First-principles data

1. Pa₂GeSbH₂ [P-3m1, #164]: r2SCAN Pa-site μ_spin magnitude (incl. SOC) 0.25 μB
2. PaY₃Tl₄Te₈ [R-3m, #166]: r2SCAN+rVV10 Pa-site μ_spin magnitude (incl. SOC) 1.30 μB
3. Cr₄MnTe₈ [R-3m, #166]: r2SCAN+rVV10 Mn-site μ_spin magnitude (incl. SOC) 4.23 μB, Te-site μ_spin magnitude (incl. SOC) 0.17 μB, total m_s (with SOC) 16.02 μB per formula unit
4. Tl4Y3NpSe8 [R-3m]: r2SCAN+rVV10 Np-site μ_spin magnitude (incl. SOC) 3.56 μB, total m_s (with SOC) 3.87 μB per formula unit
5. Sn₇Cr₈La₂₁C₁₂ [R3m, #160]: r2SCAN C-site μ_spin magnitude (incl. SOC) 0.13 μB, total m_s (with SOC) 1.18 μB per formula unit
6. Np₃NiTl₂O₁₂ [C2/m, #12]: r2SCAN Ni-site μ_spin magnitude (incl. SOC) 1.59 μB, total m_s (with SOC) 2.95 μB per formula unit
7. CePbKBr₆ [P-31c, #163]: r2SCAN+U Ce-site μ_spin magnitude (incl. SOC) 1.00 μB, total m_s (with SOC) 0.99 μB per formula unit
8. Pt₃Rh₂Cr [Fddd, #70]: r2SCAN Cr-site μ_spin magnitude (incl. SOC) 2.96 μB
9. SnZnCe [P6₃/mmc, #194]: r2SCAN Ce-site μ_spin magnitude (incl. SOC) 1.02 μB
10. MoNaFr₂I₆ [Fm-3m, #225]: r2SCAN+U+rVV10 Mo-site μ_spin magnitude (incl. SOC) 2.53 μB
11. Mn₃CaTl₄F₁₂ [Im-3m, #229]: r2SCAN+U Mn-site μ_spin magnitude (incl. SOC) 4.22 μB
12. IrFeMn₆ [P4/mmm, #123]: r2SCAN Fe-site μ_spin magnitude (incl. SOC) 2.60 μB, Ir-site μ_spin magnitude (incl. SOC) 0.19 μB, total m_s (with SOC) 8.92 μB per formula unit
13. US2Br2 [C2/m]: r2SCAN+rVV10 U-site μ_spin magnitude (incl. SOC) 1.82 μB
14. BaCm₂O₄ [Pnma, #62]: r2SCAN size of the spin moment μ_S per curium atom with spin-orbit interaction included 6.16 μB
15. AuAgF₃ [Pmmn, #59]: r2SCAN Au-site μ_spin magnitude (incl. SOC) 0.21 μB
16. FeZr₁₀Sb₅ [I422, #97]: r2SCAN Fe-site μ_spin magnitude (incl. SOC) 2.79 μB, total m_s (with SOC) 0.00 μB per formula unit
17. PuSe₂O₆ [P2₁/c, #14]: r2SCAN Pu-site μ_spin magnitude (incl. SOC) 3.40 μB, total m_s (with SOC) 3.85 μB per formula unit
18. YbWN3 [C2/c]: r2SCAN Yb-site μ_spin magnitude (incl. SOC) 0.77 μB
19. NpRbO₃ [Pm-3m, #221]: r2SCAN+U Np-site μ_spin magnitude (incl. SOC) 1.73 μB
20. AgTlF₅ [Immm, #71]: r2SCAN Ag-site μ_spin magnitude (incl. SOC) 0.50 μB
21. Pt₁₂FeMg₃ [P4/mmm, #123]: r2SCAN Fe-site μ_spin magnitude (incl. SOC) 3.52 μB
22. Sr2HfNbO6 [C2/m]: r2SCAN Nb-site μ_spin magnitude (incl. SOC) 0.26 μB
23. CoTlNaCl₄ [P2₁/m, #11]: r2SCAN+U+rVV10 Co-site μ_spin magnitude (incl. SOC) 2.56 μB
24. AuVTi₂ [P4₂/mmc, #131]: r2SCAN V-site μ_spin magnitude (incl. SOC) 1.63 μB